formula & space group & method & calculated band gap [eV] \\
\hline
Sr3MoO6 & R-3 & HSE06 & 3.92 \\